Calculated properties

Al3Fe3Pt2RuTi3 in Imm2 by GGA-PBEsol -> bulk modulus 212 GPa
CdTaI4 in C2/m by rVV10 -> bulk modulus 15 GPa
RhBa in P6_3/mmc by HSE06 hybrid DFT -> bulk modulus 48 GPa
Hg3ZnS3Se in R3m by GGA-PBEsol -> bulk modulus 60 GPa
TaNbSb2O10 in Amm2 by GGA-PBEsol -> bulk modulus 78 GPa
HfGeSe in P4/nmm by GGA-PBEsol -> bulk modulus 123 GPa
PbGa4 in I4/m by PET-OMat-S (machine-learned potential) -> bulk modulus 45 GPa
InBi2Te4Cl in C2/m by PET-MAD-S 1.6 (machine-learned potential) -> bulk modulus 24 GPa
AgLi3Y2Ba2 in I4mm by GGA-PBEsol -> bulk modulus 23 GPa
GaScAg2Se2Te2 in C2 by PET-MAD-S 1.6 (machine-learned potential) -> bulk modulus 47 GPa
ScYGe in P4/nmm by HSE06 hybrid DFT -> bulk modulus 78 GPa
Zn4Se3Te in Cm by PET-MAD-S 1.6 (machine-learned potential) -> bulk modulus 56 GPa